First-principles data

Task: estimate the RPBE//rev-vdW-DF2 result for the reaction CH3OH* → CH3* + OH* on Ru(10-15) precovered with 1.8 (Cp) per nm² (1.69 nm² cell) (remark: the clean surface was searched harder than the layer; the clean surface's cell may differ in width).
Answer: energy of the transition state less that on the clean surface, both relative to the gas 0.55 eV

Task: estimate the RPBE//rev-vdW-DF2 result for the reaction Mo(CH2CHCH2)Cp(CO)2* → Mo(CH2CHCH)Cp(CO)2* + H* on Mo(110) precovered with 9.1 NH per nm² (1.75 nm² cell) (remark: the layer has a lower arrangement that the search missed; the layer rearranges into a higher form than its reference, and a lower one may exist; it binds differently on the clean surface).
Answer: energy of the transition state less that on the clean surface, both relative to the gas 3.12 eV

Task: estimate the r2SCAN+rVV10//rev-vdW-DF2 result for the dissociation of adsorbed CH$_3$OH to adsorbed CH$_3$O and H on Ir(111) with 1.9 preadsorbed acetylacetonate ligands per nm² (1.61 nm² cell, acac: acetylacetonate) (remark: the same calculation in rev-vdW-DF2 missed its lab check on clean surfaces' barriers; the barrier may be too high, as the path starts above the reactants' lowest state; the clean surface's cell may differ in width).
Answer: energy of the transition state less that on the clean surface, both relative to the gas -0.02 eV

Q: What does rev-vdW-DF2 give for the reaction Rh(EtCp)(cod)* → Rh(cyclo[CH2CH2CHCHCH2CHCHCH])(EtCp)* + H* on Rh(211) precovered with 7.9 NH per nm² (1.78 nm² cell, cod: 1,5-cyclooctadiene) (remark: this method missed its lab check on clean surfaces' barriers; it binds differently on the clean surface)?
A: The energy of the transition state less that on the clean surface, both relative to the gas is 2.81 eV.

Task: estimate the RPBE//rev-vdW-DF2 result for the reaction SiH3CH3* → CH3* + SiH3* on Ni/Si-terminated NiSi(111) precovered with 1.9 Me-amd per nm² (1.54 nm² cell, Me-amd: N,N'-dimethylacetamidinate) (remark: the barrier may be too high, as the path starts above the reactants' lowest state; the layer rearranges into a higher form than its reference, and a lower one may exist; the search may have missed a lower arrangement of the layer; the clean surface was searched harder than the layer; only an estimate, as no saddle converged; the clean surface's cell may differ in width; it binds differently on the clean surface).
Answer: energy of the transition state less that on the clean surface, both relative to the gas 0.24 eV